crystal	symmetry	system	theory	remark	result
one H2O molecule on free-standing monolayer 1H-WS2 with two S vacancies, one in each face and as close as they can be	-	-	RPBE-D3(0) on r2SCAN+rVV10 geometries	r2SCAN+rVV10 missed its lab check on the few such cases measured; the molecule can also react with the sheet	physisorption binding energy Eb (negative for a bound state) -0.273 eV
glassy SiO2	-	reaction Si-O + HBr → Si-Br + H-O of one molecule with one Si-O bond, scission of one 1.62 Å bond chosen for its low-energy product, with 4 O around the attacked silicon and 2 Si subtending 143° at the leaving oxygen	transition-state theory on r2SCAN+rVV10	not checked against measurements; a learned potential made the glass; no tunnelling or back reaction	base-10 logarithm of the ZPE-inclusive rate prefactor in s⁻¹ at 900 °C 11.5
metathesis reaction Rh(CH2CHCH2)3 + SiH2I2 → Rh(CH2CHCH2)2I + SiH2ICH2CHCH2 in the gas phase	-	-	PW6B95-D3(BJ)//ωB97X-D3(BJ)	not checked against measurements	enthalpy of reaction at 298 K -17.4 kJ mol⁻¹
the gas-phase dissociative ionization e⁻ + Co(CO)2(NO)(NCMe) → Co(CO)2(NCMe)⁺ + NO + 2 e⁻	-	NCMe: acetonitrile	ωB97M-V//ωB97X-D3(BJ)	not checked against measurements; spin-contaminated	thermodynamic energy threshold E_thr at 0 K 7.13 eV
α-Al2O3	R-3c	Fe on Al's site, charge -1, spin 2, about C1 symmetry, nucleus: Al with 6 O at 1.86 to 1.99 Å, 3.44 Å from the atom with the most spin	hybrid DFT (HSE06)	the isotropic part lacks core polarization	²⁷Al Fermi contact coupling A_iso 1.65 MHz; ²⁷Al anisotropic hyperfine constant b (A∥ = a + 2b) 0.56 MHz
gaseous TiCl3(OMe)	-	name: trichloro(methoxo)titanium	ωB97X-D3(BJ)	-	net Hirshfeld charge on the Ti atom 0.49 e; Hirshfeld charge on each Cl atom -0.15 e; methoxo ligand charge (Hirshfeld) -0.03 e
amorphous SiO2 (OH/Si = 1/6, modeled as Si36O75H6)	-	reaction Si-OH + HCl → Si-Cl + H2O of one molecule with one Si-OH bond, single typical site, bond length 1.62 Å, target Si coordination: 4 O, leaving O coordination: 1 H and 1 Si, angle to the bond at O: 122°	r2SCAN on r2SCAN+rVV10 geometries	barely checked against measurements; the glass is a bond-switching model; probably about 0.2 eV too low, to judge by coupled cluster on molecules; leaves out any barrier to the bond's final parting	ΔE‡ (relative to the separated gas molecule and glass) 1.26 eV; ETS − E(lowest state of the molecule beside the bond) 1.38 eV
rock-salt TiC	Fm-3m	vacancy-mediated oxygen diffusion on the carbon sublattice, path: the lowest for long-range travel	DFT (r2SCAN)	not checked against measurements	diffusion energy barrier 3.33 eV